DFT results

Q: What does r2SCANh give for ScLiK₂P₂ (space group P4̄m2, No. 115)?
A: The ΔH_f is -1.0 eV per atom.

Q: What does PBE give for Ni₂KS₂ (space group I4/mmm, No. 139)?
A: The ΔH_f is -0.6 eV per atom.

Q: What does r2SCAN give for SnNi₂La₂ (space group Immm, No. 71)?
A: The ΔH_f is -0.5 eV per atom.

Q: What does r2SCAN give for ordered Ba₀.₅Ca₀.₅TcO₃ (space group I4/mcm, No. 140)?
A: The ΔH_f is -2.4 eV per atom.